Mg2InCr3S8 (R-3m) by r²SCAN → theoretical density 3.46 g/cm³, energy relative to competing phases 18 meV per atom, cohesion energy 4.02 eV per atom
LiBiSi2O6 (C2/c) by an optimally tuned hybrid (PBE-based, with a spin-orbit correction) → calculated difference between the minimum direct gap and the fundamental gap with the optimally tuned hybrid functional 0.00 eV
L21 Co2TaGa by r²SCAN → maximum atomic magnetic moment μ_max 1.16 μ_B, saturation magnetisation μ_0M_s 0.45 T, unsigned degree of spin polarisation at EF 100 %, energy change from FM to the most stable non-FM ordering 130 meV per magnetic atom
Sr7Cu16CoO24 (P1) by r²SCAN+U (remark: the magnetic order is undecided) → maximum atomic magnetic moment μ_max 2.57 μ_B, saturation magnetisation μ_0M_s 0.06 T
Sb3Se2 (C2/m) by r²SCAN+D4 → magnetization M 0.00 μB per atom
Ta4NbC4 (001) surface (I4/m) by r²SCAN → H2O adsorption energy ΔE_ads in the molecular state from r2SCAN -0.70 eV
Y3Au3Sb4 (110) surface (I-43d) by r²SCAN+rVV10 (remark: about 0.4 eV less on a face of like energy) → electron affinity Eea calculated with a semilocal XC functional 4.20 eV, ionisation energy I at the semilocal level 4.98 eV
Ag8Hg3Sn4WSe16 (01-1) surface (P1) by r²SCAN+rVV10 (remark: perhaps lowered by a distortion) → specific surface energy 0.33 J/m^2
La3Sb5O12 (I-43m), N_O defect by the study of a defect (r²SCAN, against HSE06's band edges, with one trapped carrier's self-interaction removed) → E_f(defect) at EF = (EV + EC)/2 for the most favorable chemical potentials 2.46 eV
Zr2BS MAX phase by GGA-PBEsol → magnetization M 0.00 μB per atom
HfTi4N6 (Cmcm) by r²SCAN, for its lowest face → specific surface energy 1.66 J/m^2, work function 3.14 eV
LaCu2Si2 (I4/mmm) by r²SCAN → E_form -0.61 eV per atom
Lu2AsTe (10-14) surface (R-3m) by r²SCAN+rVV10 → WF 3.12 eV
BiScSe3 (Pnma), neutral V_Se defect by r²SCAN → vacancy-induced change in total magnetic moment 0.00 μ_B
K4HfSe4 (P4_2/nmc) by r²SCAN+rVV10 → relative area of the {001} form in the equilibrium morphology 1.4 %
KSnAs (P6_3mc) by r²SCAN+rVV10 → E_form -0.51 eV per atom
V3Co20B6 (111) surface (Fm-3m) by r²SCAN → WF 4.62 eV
Mg3Pd3Au2 (Pmmm), (010) surface by r²SCAN → specific surface energy 1.32 J/m^2
Ti6BN3 (P21/m), (10-2) surface by r²SCAN → WF 4.54 eV
Dy3Mn2Co7 (01-15) surface (R-3m) by r²SCAN → specific surface energy 1.82 J/m^2
BaPdGe2 (Pmmn) by r²SCAN+rVV10 → elastic shear modulus 20 GPa, Young's modulus 55 GPa
NaV2O4 (C2/c) by r²SCAN+U → elastic shear modulus 40 GPa, Young's modulus 102 GPa
In4GeS3 (001) surface (I4/mmm) by r²SCAN → specific surface energy 0.34 J/m^2
TaW (Cmmm), (010) surface by r²SCAN+rVV10 → specific surface energy 3.29 J/m^2